formula & space group & theory & spectral reflectance R(λ) at 450 nm [%] & spectral reflectance R(λ) at 550 nm [%] & spectral reflectance R(λ) at 633 nm [%] & spectral reflectance R(λ) at 650 nm [%] \\
\hline
Pd$_{8}$Mg & I4/mmm & DFT-r2SCAN & 63 & 67 & 70 & 70 \\
Sn$_{4}$Ga$_{4}$Ba$_{3}$ & Immm & DFT-r2SCAN & 52 & 52 & 49 & 48 \\